Simulation summary

Cd4S3Te (space group Pm) by r2SCAN meta-GGA -> hole mass (harmonic mean over directions) 0.336 m_e, highest zone-centre vibration of the computed cell 280.9 cm⁻¹
monoclinic OSe₂VY (space group No. 12) by r2SCAN meta-GGA -> energy of formation -2.2 eV/atom
tetragonal Cd₃S₄Sr (space group No. 123) by r2SCAN meta-GGA -> mean electron mass 0.22 m_e
cubic Rh₃Sn (space group No. 221) by MACE-MPA-0 (machine-learned potential) -> lowest optical phonon at the zone centre (negative if imaginary) 94.72 cm⁻¹
alpha-Sn (space group Fd-3m) by HSE06 hybrid DFT -> density of states within about 0.4 eV of the Fermi level 0.051 states/eV per atom
trigonal As₆Ga₅In (space group No. 157) by AM05 -> volume 24 Å³/atom
tetragonal Al₂Co₃Zn (space group No. 123) by r2SCAN meta-GGA -> phonon-limited resistivity at 300 K 4 μΩ cm
monoclinic Au₂CsK₃Sb₂ (space group No. 6) by DFT (PBEsol) (remark: doubtful) -> static permittivity 14
rhombohedral ordered ZnS₀.₄Se₀.₆ (space group No. 160) by DFT (PBEsol) -> energy of formation -0.7 eV/atom
hexagonal GaMnO₃ (space group No. 194) by CHGNet 0.3.0 (machine-learned potential) (remark: without LO-TO splitting) -> top optical phonon 512 cm-1
half-Heusler AsIrTi (space group No. 216) by DD-r2SCANH -> calculated smallest direct gap 1.537 eV
tetragonal Ag₂CuSiTe₄ (space group No. 121), +1% uniaxial strain parallel to [001] by DFT-LDA -> calculated band gap 0.0 eV